Calculated properties

N2Si [Pa-3, No. 205], -2% uniaxial strain parallel to [111]; DFT-PBEsol; strain energy: 7.729 meV/atom; uniaxial stress (tension positive): -17.07 GPa
Br6KSn2Tl [R3, No. 146]; DFT (r2SCAN) (remark: doubtful: it relaxed to a cell whose proportions differ from the given one's by over 8%); εs: 12.3
AgCo4Nb [F-43m, No. 216], in the unit cell of NbAgCu4; HSEsol; magnetic moment per atom: 1.05 μB/atom
AsSe2 [P2_1, No. 4]; rVV10; highest Γ-point phonon frequency of the simulation cell: 252.5 cm^-1
ScZrRhCu [F-43m], at 12 GPa; DFT-PBEsol; lowest zone-center optical phonon frequency (negative if imaginary): 116.1 cm^-1
HfPtSSe5Sn [P1, No. 1]; r2SCAN+rVV10; mean Se–neighbor distance (3 nearest neighbors): 2.643 Å
Ba5Se4Te [Immm, No. 71]; DFT-PBEsol; lowest zone-center optical phonon frequency (negative if imaginary): 44.38 cm^-1; average high-frequency dielectric constant: 5.679; directionally averaged long-wavelength refractive index: 2.383
Cd2Pb2SSe3 [R3m, No. 160]; TASK; computed band-gap energy: 1.20 eV
Au3Ba2Si [Pmm2, No. 25]; BEEF-vdW; computed band-gap energy: 0.00 eV
B20 GeRu; DFT (r2SCAN) (remark: without LO-TO splitting); highest-frequency Γ mode without LO–TO splitting: 299 cm^-1
pyrochlore O7Sc2Si2, -1% (111) biaxial strain; DFT-PBEsol; computed band-gap energy: 3.86 eV
CuRhSiZn [F-43m, No. 216]; LDA (VWN); computed band-gap energy: 0.00 eV
CrI6Na2Sn [R3, No. 146]; MACE-MPA-0 (machine-learned potential); atomic volume: 37.7 A^3/atom
CGeSi4 [Cm, No. 8]; DFT (LDA) (remark: doubtful: it includes the strain energy of another functional's geometry); ΔEf: 0.20 eV atom⁻¹
Bi3GaMn2 [P-4m2, No. 115]; r2SCAN+rVV10; magnetic moment per atom: 1.22 μB/atom
Ge3O4Sn [Pm, No. 6]; rVV10; lowest zone-center optical phonon frequency (negative if imaginary): 35.12 cm^-1
Co3Cu [I4/mmm, No. 139]; DFT (r2SCAN); N(E) within ~0.2 eV of EF: 0.858 states/eV per atom; average electron speed at the Fermi level: 3.104 10⁵ m/s; near-EF spin polarization: -71.39 %; maximum site-projected spin moment: 2.002 Bohr magnetons
CdPt2Sc [I-4m2, No. 119]; HISS; computed band-gap energy: 0.00 eV
GeSiO4 [Cmmm], at 9 GPa; rVV10; computed minimum vertical band gap: 2.923 eV
CuHfPSi [P4/nmm, No. 129]; r2SCAN+rVV10; ΔEf: -0.73 eV atom⁻¹
Al2As2In3P3 [R3m, No. 160]; DFT (r2SCAN); lowest zone-center optical phonon frequency (negative if imaginary): 39.18 cm^-1; mean phonon thermal conductivity κph at a temperature of 300 K: 21.03 W/(m·K); lattice thermal conductivity κ⊥ (normal to c) at 300 K: 25.77 W/(m·K); average lattice thermal conductivity of the isotopically pure crystal at 300 K: 21.07 W/(m·K)
Ca2F2FeO2 [I4/mmm, No. 139]; PET-OMat-S (machine-learned potential); lowest zone-center optical phonon frequency (negative if imaginary): 134.0 cm^-1
CO2 [Pnma], at 2 GPa; r2SCAN+D3(BJ); cell parameter a: 8.668 Å; unit cell dimension b: 4.870 Å; c-axis lattice parameter: 3.474 Å; calculated density: 1.993 g/cm³; nearest-neighbor distance averaged over all atoms: 1.159 Å; shortest O–neighbor distance in the first coordination shell: 1.159 Å [experiment: CO2 (solid, Pa-3) at ambient pressure: density 1.56 g/cm³ (solid)]
Al6As5Sb [P-4m2, No. 115]; DFT-PBEsol; θD from the mean sound velocity: 358.7 K